O3 Sn1 Sr1(110) slab [Cmcm], slab thickness = 12.2 Å | r²SCAN+D3(BJ) | surface energy 1.44 J/m2
barytocalcite Ba<sub>0.5</sub>Ca<sub>0.5</sub>CO<sub>3</sub>(010) slab, slab thickness = 5.2 Å | BEEF-vdW (remark: doubtful: it includes the strain energy of another functional's geometry) | surface energy 0.78 J/m2
Ga1 Mn1 Ni1 Ru1(110) slab [F-43m], slab thickness = 6.2 Å | MACE-MPA-0 (machine-learned potential) | surface energy 1.73 J/m2
Co1 F6 Os1(11-20) slab [R-3], slab thickness = 10.4 Å | r²SCAN+rVV10 (remark: doubtful: the reference from which the result counts may be unsound) | surface energy 0.95 J/m2
CrB-type WB(100) slab, slab thickness = 6.3 Å | LDA (remark: doubtful: it includes the strain energy of another functional's geometry) | surface energy 4.35 J/m2
MgAu4Zn2Al [R-3m], (10-10) surface, 3.9 Å film | r²SCAN | surface energy 0.98 J/m2
Au1 Ni2 Sn4(10-11) slab [R-3m], slab thickness = 3.6 Å | r²SCAN | surface energy 0.80 J/m2
La3In2Ga [P-3m1], (10-10) surface, 18.8 Å film | r²SCAN+SOC (remark: doubtful: it includes the strain energy of another functional's geometry) | surface energy 0.90 J/m2
Ti1 W3(010) slab [Immm], slab thickness = 8.9 Å | SevenNet-0 (machine-learned potential) | surface energy 2.96 J/m2
Rh8 Ti1(110) slab [I4/mmm], slab thickness = 17.1 Å | GGA-PBEsol | surface energy 2.62 J/m2
Nb(111) slab [Fd-3m], slab thickness = 6.6 Å | r²SCAN | surface energy 2.51 J/m2; vs measured: Nb (Im-3m): mean surface energy = 2.1 J/m² (high temperature, printed temperature unit doubtful)
Ba8Pt3Pd2 [C2/m], (110) surface, 7.6 Å film | r²SCAN+rVV10+SOC (remark: doubtful: it includes the strain energy of another functional's geometry) | surface energy 0.54 J/m2